crystal  system  theory  remark  result
sphalerite-type GaN with Ca and Sn occupying 8.33% and 8.33% of the cation sublattice, respectively  stress-free, one quasi-random Ga40Ca4Sn4N48 cell  r2SCAN+rVV10  not checked against measurements  a-axis lattice constant 4.585 Å
layered hexagonal (held flat) GaN with Zn on 12.5% of the cation sites and Ge on 12.5% of the cation sites  stress-free, one quasi-random Ga36Zn6Ge6N48 cell  LDA  not checked against measurements  a-axis lattice constant 3.281 Å; lattice constant c 4.670 Å
AlN with dual cation substitution by Li (12.5%) and Hf (25%) in the layered-hexagonal (h-BN-type) phase, layers held planar  stress-free, one quasi-random Al30Hf12Li6N48 cell  r2SCAN  not checked against measurements  a-axis lattice constant 3.450 Å; lattice constant c 4.279 Å
AlN in the layered hexagonal phase constrained flat, with anion-site O at 6.25% and compensating cation vacancies at 2.08% of cation sites  clamped to the wurtzite phase's (0001) plane at +1% biaxial strain, Al47N45O3 cell  PBEsol  not checked against measurements  a-axis lattice constant 3.145 Å; lattice constant c 4.334 Å
zincblende ZnO with 16.7% Co cation substitution  stress-free, one quasi-random Zn40Co8O48 cell  PBEsol  not checked against measurements; an electronic state is unsure  a-axis lattice constant 4.539 Å
Al0.75Sc0.25N with dual cation substitution by Mg (4.17%) and Zr (4.17%) in the layered-hexagonal (h-BN-type) phase, layers held planar  stress-free, one quasi-random Al32Sc12Zr2Mg2N48 cell  r2SCAN+rVV10  not checked against measurements  a-axis lattice constant 3.426 Å; lattice constant c 4.290 Å
anatase TiO2 co-doped with 2 Y and 1 W on Ti sites per 16 formula units  lowest arrangement found, stress-free, space group P1, the ideal anatase cell's axes a ≤ b  PBEsol  not checked against measurements  a-axis lattice constant 3.772 Å; b 3.841 Å; lattice parameter c 10.030 Å; volume per formula unit 36.32 Å^3; largest cell-angle deviation Δθ_max from 90° 0.2 degrees
aluminum-doped Hf0.25Zr0.75O2 in the polar Pca2_1 phase, Al on 6.25% of cation sites with compensating V_O on 1.56% of O sites  stress-free, one quasi-random Zr23Hf7Al2O63 cell  HSE06  not checked against measurements  a-axis lattice constant 5.257 Å; lattice parameter b 5.032 Å; lattice constant c 5.063 Å
GaN with dual cation substitution by Ca (16.7%) and Zr (16.7%) in the layered-hexagonal (h-BN-type) phase, layers held planar  clamped to the wurtzite phase's (0001) plane at 0% biaxial strain, one quasi-random Ga32Ca8Zr8N48 cell  LDA  not checked against measurements  a-axis lattice constant 3.325 Å; lattice constant c 4.941 Å
sphalerite-type Al0.75Sc0.25N with Mg and Hf occupying 8.33% and 8.33% of the cation sublattice, respectively  stress-free, one quasi-random Al28Sc12Hf4Mg4N48 cell  LDA  not checked against measurements  a-axis lattice constant 4.529 Å
rock salt Al0.75Sc0.25N with P on 4.17% of the anion sites  stress-free, one quasi-random Al36Sc12P2N46 cell  r2SCAN+rVV10  not checked against measurements  a-axis lattice constant 4.220 Å
rock salt AlN with Zn on 4.17% of the cation sites and Sn on 4.17% of the cation sites  stress-free, one quasi-random Al44Zn2Sn2N48 cell  r2SCAN+rVV10  not checked against measurements  a-axis lattice constant 4.076 Å